Calculated properties

Task: estimate the PBEsol+DMFT result for Ti2Cr2CN3 [Cmm2].
Answer: largest long-lived d-shell local moment in the paramagnetic state 2.479 μB and maximum instantaneous local moment of a d shell 2.856 μB